CaRh2GaGe (I4mm)
functional: MACE-MPA-0 (machine-learned potential)
heat of formation: -0.78 eV atom⁻¹

La2Y2Al3Ga (P-4m2, #115)
functional: DFT-r2SCAN
heat of formation: -0.47 eV atom⁻¹

CaLaAgSe3 (P21/m, #11)
functional: OFR2
remark: doubtful: it includes the strain energy of another functional's geometry
heat of formation: -1.60 eV atom⁻¹

InGaSSe2 (R3m), sheet, 1 layer
functional: r²SCAN+rVV10
remark: doubtful: it includes the strain energy of another functional's geometry
heat of formation: -0.69 eV atom⁻¹